{"compound": "ScAlN2", "space_group": "No. 166", "system": "-0.8% uniaxial strain parallel to [11-20]", "method": "DFT-PBEsol", "lowest optical phonon frequency at Γ (imaginary shown as negative) [1/cm]": 214.6, "isotropic average of the lattice thermal conductivity tensor at 300 K [W/m-K]": 28.59, "κph(300 K) perpendicular to the c axis [W/m-K]": 28.74, "c-axis lattice thermal conductivity at 300 K [W/m-K]": 28.30, "isotopically pure lattice thermal conductivity κ_pure at 300 K, averaged over x, y and z [W/m-K]": 28.60}
{"compound": "AlInGa2N3As", "space_group": "No. 8", "method": "DFT-PBEsol", "ΔHf [eV/atom]": -0.36}
{"compound": "BaCaAg2P2", "space_group": "No. 164", "method": "PET-MAD-S 1.6 (machine-learned potential)", "GH [GPa]": 35.14, "E_Hill [GPa]": 87.92, "elastic modulus C11 [GPa]": 128.3, "elastic modulus C12 [GPa]": 42.27, "elastic modulus C13 [GPa]": 32.12, "elastic modulus C33 [GPa]": 78.33}
{"compound": "W2IrNi", "space_group": "No. 123", "method": "PET-OMat-S (machine-learned potential)", "GH [GPa]": 128.3, "E_Hill [GPa]": 334.0, "elastic modulus C11 [GPa]": 362.9, "elastic modulus C12 [GPa]": 258.9, "elastic modulus C13 [GPa]": 212.9, "elastic modulus C33 [GPa]": 438.1}
{"compound": "NaLiSn2I6", "space_group": "No. 146", "method": "MS0", "remark": "doubtful", "electron effective mass [m0]": 0.50}
{"compound": "CdHgZn2Se4", "space_group": "No. 111", "method": "DFT-PBEsol", "remark": "doubtful: the gap is so narrow that the bands may be inverted", "electron effective mass [m0]": 0.03}
{"compound": "Ba2AgAuSb2", "space_group": "Pc", "system": "+1% uniaxial strain along [100]", "method": "DFT-PBEsol", "lowest optical phonon frequency at Γ (imaginary shown as negative) [1/cm]": 42.78}
{"compound": "NiAu2Zn3", "space_group": "No. 123", "method": "SevenNet-0 (machine-learned potential)", "remark": "doubtful: it relaxed to a cell whose proportions differ from the given one's by over 8%", "lowest optical phonon frequency at Γ (imaginary shown as negative) [1/cm]": 27.03}
{"compound": "HgSc2Se2Te2", "space_group": "C2", "method": "DFT-r2SCAN", "lattice parameter a [Å]": 8.678, "unit-cell parameter b [Å]": 12.21, "lattice parameter c [Å]": 6.100, "crystallographic density Dx [g/cm³]": 4.956, "average nearest-neighbor distance ⟨dNN⟩ [Å]": 2.660, "conventional-cell β [degrees]": 133.2}
{"compound": "Ni2Ge", "space_group": "No. 194", "system": "(11-20) biaxial strain, ε = -0.5%", "method": "r²SCAN+rVV10", "V/N [Å³ per atom]": 11.3}
{"compound": "Ba2InO3F", "space_group": "No. 129", "method": "SevenNet-0 (machine-learned potential)", "remark": "without LO-TO splitting", "highest phonon wavenumber at q = 0 (without LO–TO splitting) [1/cm]": 521}
{"compound": "CaAg2Te2", "space_group": "P-3m1", "method": "r²SCAN50", "computed E_gap [eV]": 4.12}
{"compound": "PbSn5Te6", "space_group": "No. 12", "method": "DFT-HSE06", "remark": "doubtful", "hole effective mass (harmonic mean over directions) [m0]": 0.048}
{"compound": "CdZn3Hg2S5Se", "space_group": "No. 8", "system": "(001) biaxial strain, ε = +1.2%", "method": "DFT-r2SCAN", "remark": "without LO-TO splitting", "highest phonon wavenumber at q = 0 (without LO–TO splitting) [1/cm]": 314}
{"compound": "K3ScBr6", "space_group": "C2/m", "method": "MACE-MPA-0+D3(BJ) (machine-learned potential)", "lowest optical phonon frequency at Γ (imaginary shown as negative) [1/cm]": 17.55}
{"compound": "FrYTe2", "space_group": "No. 194", "method": "r²SCAN+SOC", "V/N [Å³ per atom]": 40.6}
{"compound": "Mg6SeTe5", "space_group": "No. 146", "method": "MACE-MPA-0+D3(BJ) (machine-learned potential)", "lowest optical phonon frequency at Γ (imaginary shown as negative) [1/cm]": 34.39}
{"compound": "TaNb6VSe4", "space_group": "I4mm", "method": "optB88-vdW", "remark": "doubtful: it includes the strain energy of another functional's geometry", "ΔHf [eV/atom]": -0.49}
{"compound": "AsVO4", "space_group": "No. 141", "method": "DFT-PBEsol", "remark": "without LO-TO splitting", "highest phonon wavenumber at q = 0 (without LO–TO splitting) [1/cm]": 863}
{"compound": "CrNi4", "space_group": "No. 87", "method": "WC", "density of states within about 0.4 eV of the Fermi energy [states/eV per atom]": 1.349}
{"compound": "MgInAlTe4", "space_group": "No. 82", "method": "DFT-HSE06", "ΔHf [eV/atom]": -0.67}
{"compound": "ZrTaRh2", "space_group": "No. 123", "method": "rev-vdW-DF2", "V/N [Å³ per atom]": 16.7}
{"compound": "Zn5S4Se", "space_group": "No. 160", "method": "MACE-MPA-0 (machine-learned potential)", "bulk modulus B [GPa]": 67}
{"compound": "D019 MoIr3", "system": "(11-20) biaxial strain, ε = +1.2%", "method": "DFT-r2SCAN", "(11-20) out-of-plane strain [%]": -0.732}
{"compound": "Al2PAs", "space_group": "P3m1", "system": "+1.2% biaxial strain in the (0001) plane", "method": "LDA+SOC", "computed direct band gap [eV]": 1.590}
{"compound": "WMoRu4Cu2", "space_group": "Amm2", "method": "PET-OMAD-S (machine-learned potential)", "bulk modulus B [GPa]": 280}
{"compound": "Ga3AlN2P2", "space_group": "No. 156", "method": "r²SCAN+rVV10", "remark": "doubtful: it includes the strain energy of another functional's geometry", "ΔHf [eV/atom]": -0.49}
{"compound": "double perovskite LiLa2NbO6", "system": "(001) biaxial strain, ε = -0.5%", "method": "MACE-MPA-0 (machine-learned potential)", "energy relative to the unstrained structure [meV/atom]": 0.310, "avg. in-plane stress (+ = tension) [GPa]": -0.756}
{"compound": "Ag3Al2GaSe6", "space_group": "No. 157", "method": "DFT-HSE06", "V/N [Å³ per atom]": 21.6}
{"compound": "Hf2TiZr6Ag3", "space_group": "Cmmm", "system": "-1.5% biaxial strain in the (001) plane", "method": "DFT-PBEsol", "remark": "without LO-TO splitting", "highest phonon wavenumber at q = 0 (without LO–TO splitting) [1/cm]": 212}
{"compound": "tetragonal HfO2", "system": "under biaxial strain of -3.6% in the (001) plane, other dimensions fixed", "measured": "unstrained HfO2 (phase not stated): band gap = 5.68 eV", "method": "DFT-PBEsol", "computed E_gap [eV]": 4.40}
{"compound": "GaFeN8", "space_group": "No. 2", "method": "DFT-r2SCAN", "density of states within about 0.4 eV of the Fermi energy [states/eV per atom]": 0.209, "max. Γ phonon freq. (computed cell) [1/cm]": 1209}